First-principles data

With r2SCAN+rVV10, we obtain for (cyclopentadienyl)tris(dimethylamido)hafnium adsorbed on a full inhibitor layer of butylphosphonic acid (bound by BuPO3H2 → PC4H10O3* + ½ H2; 5.7 per nm²), less one molecule per cell, on bare Ru(0001) (1.57 nm² cell) (remark: not checked against measurements; the reference layer relaxed to a lower form) a non-dissociative adsorption energy (negative if bound) of -0.64 eV. With RPBE//r2SCAN+rVV10, we obtain for bis(ethylbenzene)molybdenum adsorbed on clean (110) surface of molybdenum (1.12 nm² cell) (remark: not checked against measurements; a structure isn't fully relaxed; crowded by its periodic images; the adsorbed molecule has a nearly broken bond) a non-dissociative adsorption energy (negative if bound) of -0.07 eV. With r2SCAN+rVV10, we obtain for bis(ethylcyclopentadienyl)ruthenium adsorbed on a full inhibitor layer of butylamine (bound by BuNH2 → C4H11N*; 1.7 per nm²) on NH$_{2}$/NH-terminated amorphous Si$_{3}$N$_{4}$ (4.3 NH$_{2}$/nm², 4.3 NH/nm²) (1.16 nm² cell) (remark: not checked against measurements; one patch of a glass that a learned potential made; the reference layer relaxed to a lower form; the slab has a lower form) a non-dissociative adsorption energy (negative if bound) of -1.11 eV. With r2SCAN+rVV10, we obtain for isopropoxodimethylaluminium adsorbed on a full inhibitor layer of aniline (bound by aniline + OH* → C6H6N* + H2O; 4.5 per nm²) on amorphous Al2O3 with 7.2 OH per nm² (1.11 nm² cell) (remark: not checked against measurements; one patch of a glass that a learned potential made; the slab has a lower form) a non-dissociative adsorption energy (negative if bound) of -0.53 eV.